(100) rock-salt HfC surface in Fm-3m | DFT (PBEsol) | surface energy σ 1.95 J/m2; vs measured: HfC (phase not stated): mean surface energy = 1.825 J/m² (1773 K, multiphase equilibrium)
MgHf<sub>2</sub>N<sub>2</sub> in P-3m1 | r2SCAN meta-GGA | calculated density 9.81 g/cm^3 | cohesive energy of the solid 6.22 eV atom⁻¹ | density of states at the Fermi level 0.259 per eV per atom
ScInTe2 in R-3m | r2SCAN meta-GGA | average volume per atom 30.8 Å³ per atom
(0001) HgSi<sub>2</sub>O<sub>4</sub> surface in R-3m | r2SCAN meta-GGA | surface energy σ 0.04 J/m2